DFT results

[PET-MAD-S 1.6 (machine-learned potential)] SiGe7 in Cm, No. 8, neutral Ge_Si, 32-atom host supercell, Si-rich regime: formation energy = -0.03 eV
[PET-OMat-S (machine-learned potential)] In4GaSb5 in Cm, Pb substituting for In (site 3 of 4), 1 in 12: substitution energy E_sub = 0.68 eV
[vdW-DF-cx] Sc3AlN4 in Pm-3m, No. 221, neutral V_N (next to 2 Al and 4 Sc), 32-atom host supercell, chemical potentials taken from the elemental phases (remark: doubtful: it includes the strain energy of another functional's geometry): formation energy = 3.99 eV
[hybrid DFT (HSE06)] half-Heusler ScAuSn in F-43m, (110) surface, 4.6 Å film: CBM depth below vacuum = 3.44 eV